Q: What does LDA give for a neutral N interstitial in ScGe3 (Cmcm) (32-atom cell)?
A: The density of states N(E) averaged over approximately EF ± 0.4 eV is 0.332 states/eV per atom.

Task: estimate the r²SCAN result for Y3PtPd2In3 (P31m, #157).
Answer: density of states N(E) averaged over approximately EF ± 0.4 eV 0.617 states/eV per atom

Q: What does HSEsol give for V substituting for Ta in TaNi3 (P63/mmc) (1 in 6)?
A: The density of states N(E) averaged over approximately EF ± 0.4 eV is 0.317 states/eV per atom.

Task: estimate the HSE result for MgHfCu4 (F-43m, #216).
Answer: density of states N(E) averaged over approximately EF ± 0.4 eV 0.293 states/eV per atom

Task: estimate the LDA result for MgNiSi (P4/nmm, #129).
Answer: density of states N(E) averaged over approximately EF ± 0.4 eV 0.503 states/eV per atom

Task: estimate the HSE result for ScZrRuGa (P4mm, #99).
Answer: density of states N(E) averaged over approximately EF ± 0.4 eV 0.237 states/eV per atom

Task: estimate the r²SCAN result for Ga substituting for In (site 2 of 5) in Mg3AgIn12 (P4/mmm) (4.17% Ga).
Answer: density of states N(E) averaged over approximately EF ± 0.4 eV 0.391 states/eV per atom

Task: estimate the r2SCAN+SOC result for BaSrPdAg (F-43m, #216).
Answer: density of states N(E) averaged over approximately EF ± 0.4 eV 0.518 states/eV per atom